{"formula": "Cd4HgTe5", "sg": "R3m", "xc": "PBEsol", "bulk modulus [GPa]": 41}
{"formula": "Pb4SSe2Te", "sg": "P2/m", "xc": "AM05", "computed smallest direct gap [eV]": 0.288}
{"formula": "CaF2", "sg": "Pnnm", "xc": "r²SCAN", "density [g/cm³]": 2.708, "mean distance to the nearest neighbour [Å]": 2.252, "lattice constant a [Å]": 5.169, "lattice constant b [Å]": 5.183, "lattice constant c [Å]": 3.575, "shortest distance from Ca to another atom [Å]": 2.252, "experiment": "CaF2 (Fm-3m): density 3.18 g/cm³ (natural)"}
{"formula": "InGa3Al2N6", "sg": "P-4m2", "xc": "PET-OMAD-S (machine-learned potential)", "volume [Å³ per atom]": 11.7}